Computed values

formula, space group, system, functional, remark, result
a shorted capacitor of polar (Pca21) ZrO2 (001) between Ti-ended TiN(111) electrodes, -, "8 cation planes thick, rock-salt TiN strained to fit the film, abrupt single-domain model, polarization counted from cubic fluorite, with 1 O added for each outermost cation at its top interface, polarized toward the top interface", PBEsol on r2SCAN+rVV10 geometries, "not checked against measurements; a band edge is near the Fermi level in r2SCAN+rVV10, so carriers may spill into the film in the reference capacitor; electrons in the film probably pin an interface's barrier in the reference capacitor", shift of the top interface's electron barrier from the stoichiometric interface's 0.75 eV
elementary step HfNI3* → HfNI2* + I* at the Hf/N-terminated (100) surface of HfN, -, -, RPBE//rev-vdW-DF2, the saddle has no imaginary mode on a rigid slab, activation barrier from the adsorbed reactant 0.26 eV
gaseous P(vinyl)3, -, name: trivinylphosphine, binary-encounter-Bethe (BEB) theory on Hartree-Fock orbitals with an ωB97M-V threshold, this method missed its lab check, peak total electron-impact ionization cross section 17.9 Å²
Cl2 adsorbed on bare AlN(10-10), -, "coverage 1.08 per nm², intact", HSE06-D3//r2SCAN+rVV10, "not checked against measurements; at best metastable, as a reacted form is lower in r2SCAN+rVV10", adsorption energy (negative if bound) -1.12 eV
reaction Al(C2H5)2Cl* → Al(C2H5)Cl* + C2H5* on Al-terminated D0₂₃-ZrAl3(110), -, -, r2SCAN+rVV10//rev-vdW-DF2, this method puts whole depositions too far uphill, reaction energy (each species adsorbed separately) 0.00 eV
a free-standing (001) film of 6 cation layers cut from polar orthorhombic (Pca21) ZrO2, -, "polar axis c, 1×2 cell, with 2 × (OH⁻ added on the positive face and H⁺ added on the negative face), doped with 1 Al for Zr and 1 F for O per 53 Å² cell, dopants in the outermost cation layer at the polarization's positive face", one-shot HSE06 on r2SCAN+rVV10 orbitals and geometries, not checked against measurements, solution energy (taking up corundum and HF and giving off monoclinic ZrO2 and H2O) -1.081 eV per Al
reaction Me-amd* → CH3NC(CH3)NCH2* + H* on Ru(10-15) precovered with 17.7 Si per nm², -, "1.35 nm² cell, Me-amd: N,N'-dimethylacetamidinate", r2SCAN+rVV10//rev-vdW-DF2, not checked against measurements; the surface itself rearranges; the layer rearranges into a lower form than its reference; an adsorbed state may be short-lived; the layer is metastable, reaction energy (each species adsorbed separately) -0.38 eV
clean (111) surface of platinum, -, "N atom (bonded to 2 C, and to Pt of the surface) of intact adsorbed pyridine, coverage 0.94 per nm²", RPBE ΔSCF on r2SCAN+rVV10 geometries, "its lab check passed, but had no case like this", "core-level N 1s binding energy (from the Fermi level, calibrated to one measured line) 397.91 eV"
Al1 N2 Ti1, I41/amd, "B diffusing interstitially, on the way B takes a site of N and pushes that atom out, at the highest saddle for diffusion in three dimensions, B next to 2 N and 1 Al", DFT-r2SCAN, -, shortest B-N distance 1.47 Å; shortest B-Al distance 1.85 Å; distance of B from the nearest ideal N site 1.19 Å; length of B's hop 1.10 Å
SiBrI2 adsorbed on the Si-terminated HfSi(210) surface (b < c < a), -, -, optB88-vdW//rev-vdW-DF2, "the same calculation in rev-vdW-DF2 missed its lab check; some starts fell apart, so it may be short-lived", "formation energy (against HBr(g), SiH4(g), HI(g) and H2(g)) -4.75 eV"
F2/(2×1)-O/W(110) with half a monolayer of threefold-site O, -, "coverage 0.88 per nm², reacted: split into 2 × F (on W), 1 F-F bond opened", r2SCAN+rVV10, -, shortest bond from adsorbate F to surface W 2.10 Å
glassy Ga2O3, -, "O atom (bonded to 3 Ga; 3.83 Å from the defect) at interstitial H (charge +1; as a hydroxyl; nearest metals Ga at 2.4 Å, Ga at 2.7 Å, Ga at 3.1 Å, Ga at 3.3 Å and Ga at 3.3 Å)", HSE06 on r2SCAN geometries, such values missed their lab check; a learned potential made the glass, quadrupole coupling C_Q of ¹⁷O -5.74 MHz
the reaction MoCl5(g) + 5/4 SiH4(g) → Mo(s) + 5/4 SiCl4(g) + 5/2 H2(g), -, -, rev-vdW-DF2, "this method missed its lab check, putting depositions too far uphill", electronic reaction energy -3.28 eV; reaction free energy with each gas at 1 bar (200 °C) -3.94 eV; reaction free energy with each gas at 1 bar (300 °C) -4.06 eV; reaction free energy with each gas at 1 bar (400 °C) -4.19 eV
"silicon (001) (clean, 2x1 reconstruction)", -, "band of the Ge-H stretch of GeH2 bonded to C and Si (the lower in wavenumber of 2 such; one mode per cell) at the reacting site after the step GeH3CH3(g) → GeH2CH3* + H* (at the two atoms of one dimer (bare Si and bare Si)), 2.4 nm² cell", r2SCAN+rVV10, the product may have lower forms, mean length of the stretching bonds 1.537 Å; Cartesian force constant between the bond's two atoms (along the bond) 14.9 eV/Å²
"a-Si:H (10% H, H12Si108 cell)", -, "reaction Si-H + HCl → Si-Cl + H2 of one molecule with one Si-H bond, at one 1.49 Å bond picked for a low transition state, with the attacked Si bonded to H at 1.49, Si at 2.40, Si at 2.44 and Si at 2.47 Å, and the leaving H to 1 Si, before the molecule comes", r2SCAN+rVV10, a learned potential made the glass, Bader charge of the attacked Si 0.69 e; Bader charge of the leaving H -0.62 e
the reaction Ru(EtCp)2* → Ru(cyclo[C(CH2CH2)CHCHCHCH])(EtCp)* + H* on Al/Ru-terminated RuAl(110), -, -, RPBE//rev-vdW-DF2, -, energy of the transition state relative to the gas-phase reactant 1.50 eV
Al7 B1 N8, Cm, "W incorporated on the B sublattice, an ordered alloy", G0W0 from r2SCAN + r2SCAN relaxation energies, "spin-orbit coupling matters here, and is left out; less sure for a partly filled d or f shell; an unsure finite-size correction; the host's gap may be too narrow; not converged with the cell's size; not checked against measurements", transition level above valence band (+3/+2) 1.73 eV
Cl_ad on the Al-terminated Al3Ta(110) slab already carrying 9.3 C adatoms per nm², -, 1.4 nm² cell, rev-vdW-DF2, the surface itself rearranges; the layer rearranges into a lower form than its reference; the layer has a lower arrangement that the search missed; the search may have missed a lower arrangement of the layer; may include a further rebuilding of the surface, shortest bond from adsorbate Cl to surface Al 2.33 Å
a-SiO2 slab with a surface OH concentration of 4.1 per nm², -, "reaction O-H* + (O)2Zr(NEtMe)2* → (O)3Zr(NEtMe)* + HNEtMe (later ligand exchange; following O-H* + Zr(NEtMe)4 → O-Zr(NEtMe)3* + HNEtMe and then O-H* + O-Zr(NEtMe)3* → (O)2Zr(NEtMe)2* + HNEtMe; the grafted Zr is bonded to two O of the surface), 1.45 nm² cell", HSE06-D3(BJ)//r2SCAN+rVV10, one patch of a glass that a learned potential made, "calculated gap of the thin slab with its surface states (before the step) 4.81 eV; highest occupied level of the slab (before the step, relative to vacuum) -6.22 eV; lowest unoccupied level of the slab (before the step, relative to vacuum) -1.41 eV"
"CH4 adsorbed on the hydroxylated (-111) surface of monoclinic ZrO2 carrying 2.3 terminal OH, 2.3 bridging OH and 2.3 H2O per nm²", -, "coverage 0.75 per nm², intact", ωB97M-V//r2SCAN+rVV10, not checked against measurements, adsorption energy (negative if bound) -0.25 eV
rhombohedral Bi2Te3, R-3m, "Br on Te's site, on the 3a site with 6 Bi neighbours at a mean 3.27 Å, in the growth that favours it most, with chemical potentials relative to the elements of -1.19 eV for Br and -0.45 eV for Te", r2SCAN+rVV10 with HSE06 band edges + a hydrogenic model with r2SCAN's band mass, not checked against measurements, formation energy with Fermi level at valence band top (charge 0) 0.47 eV
an O vacancy in amorphous In-Ga-Zn oxide (In:Ga:Zn = 3:1:1), -, "168-atom sample no. 7, Fermi level at the conduction band minimum, against ½O2", DFT-HSE06, a learned potential made the glass; not checked against measurements, formation energy at the most stable site (charge +2) 1.29 eV
"Cl substituting for Si at the coincidence NiSi2–TiN interface (Si-terminated NiSi2(111), N-terminated TiN(111))", -, "one solute atom per 0.88 nm², matched at 7:12 surface cells, rotated by 10.9°, TiN strained by -2.8% and -2.8%", DFT-PBEsol, "not checked against measurements; an idealized interface, with no sites tried inside the TiN; the solute relaxes over 1 Å off that site", segregation energy from a substitutional site in bulk NiSi2 (negative if bound) (most stable site) -1.40 eV
AlSb (F-43m) with Ge on 6.25% of the Al sites (1.1×10²¹ cm⁻³), -, "periodic array of neutral dopants, at the undoped r2SCAN+rVV10 lattice, no spin-orbit coupling", DFT-r2SCAN, not checked against measurements, calculated mean energy of the majority-spin impurity band in the gap (above the valence band edge) 1.11 eV; calculated bottom of the majority-spin impurity band in the gap (above the valence band edge) 0.66 eV; calculated top of the majority-spin impurity band in the gap (above the valence band edge) 1.23 eV; filling of the majority-spin impurity band in the gap 75 %; share on Ge of the majority-spin impurity band in the gap 21 %; share on Ge's neighbors of the majority-spin impurity band in the gap 50 %
interstitial H in amorphous Sn-Zn oxide (Sn:Zn = 1:2), -, 154-atom sample no. 6, DD-PBE0 + transition-state theory with r2SCAN prefactors, "a learned potential made the glass; the activation energy is too high, to judge by measurements on In-Ga-Zn oxides", "activation energy of the defect's diffusivity (charge +1, 100 to 400 °C) 1.20 eV; log10 of the diffusivity's Arrhenius prefactor in cm²/s (charge +1, 100 to 400 °C) -0.9"
"Hf0.5Zr0.5O2, tetragonal, S.G. P42/nmc, cation sites 9.38% Sc and 9.38% V", -, "stress-free, one quasi-random Hf13Zr13Sc3V3O64 cell", HSE06 on r2SCAN+rVV10 geometries, not checked against measurements, highest filled level relative to the polar Pca21 phase's (aligned at the anions) -0.09 eV; lowest empty level relative to the polar Pca21 phase's (aligned at the anions) 0.53 eV
O interstitial near the a-Al2O3/β-Ga2O3(-201) interface, -, "0.7 Å into the β-Ga2O3 from interface 1, bonded to 3 Ga at charge +1, bonded to 3 Ga at charge -2", HISS, one site in one model; the defect moves or rebonds away from this site; the same calculation in HSE06 missed its lab check, transition level above valence band of β-Ga2O3 (+1/0) 1.83 eV
copper (Cu), Fm-3m, "Co_Cu–Co_Cu defect pair, 108-site supercell", RPBE on rescaled r2SCAN geometries, "not checked against measurements; only an order of magnitude, with no vibrational entropy", "log10 of the equilibrium pairing constant (the pairs' concentration over the product of the lone atoms', all per host atom, in dilute solution at 100 °C) 3.1; log10 of the equilibrium pairing constant (the pairs' concentration over the product of the lone atoms', all per host atom, in dilute solution at 400 °C) 2.1"
PtAl2, Fm-3m, F trapped at a vacancy of Al, PBEsol on rescaled r2SCAN geometries, "not checked against measurements; the lowest interstitial has a host atom off its site, which may take a high barrier to reach; in the undisturbed crystal it would dissolve less, bind to vacancies more strongly and perhaps move faster", log10 of the vacancies per host atom needed to trap half of the F (100 °C) -6.1; log10 of the vacancies per host atom needed to trap half of the F (400 °C) -3.5; log10 of the vacancies per host atom needed to trap half of the F (800 °C) -2.2
O2 on fluorinated MgO(111) (13.1 bridging F/nm²), -, "coverage 1.09 per nm², intact", r2SCAN+rVV10, -, net Bader charge on the adsorbate 0.00 e; vacuum level shift on adsorption -0.01 eV; magnitude of the adsorbate's Hirshfeld spin moment 1.99 μB
"HfO2(-111) (monoclinic, fluorinated, 18.3 F/nm²)", -, "one impact of a neutral 25 eV Cl atom, incident along the normal, on a line that passes 1.14 Å from F 1.0 Å above the top and 1.30 Å from Hf 0.5 Å below the top, slab at 0 K", r2SCAN molecular dynamics, "one trajectory, not a mean", "kinetic energy of the atoms that stay (at the run's end, after 410 fs) 7.21 eV; gain in potential energy (at the run's end, after 410 fs) 8.72 eV; energy carried off by the damping that stands for the surrounding solid (at the run's end, after 410 fs) 8.61 eV"
SrTiO3 with an amorphous structure, -, "reaction Ti-O + NH3 → Ti-NH2 + H-O of one molecule with one Ti-O bond, at one 1.92 Å bond picked as typical, with the attacked Ti bonded to 5 O, and the leaving O to 3 Ti and 2 Sr at angles of 84°, 92°, 102° and 114° to the bond", PBE0-D3(BJ) on r2SCAN+rVV10 geometries, a learned potential made the glass; the attacked bond doesn't fully break, calculated gap of the cell at Γ (at the transition state) 5.47 eV; calculated gap of the cell at Γ (in the product) 5.47 eV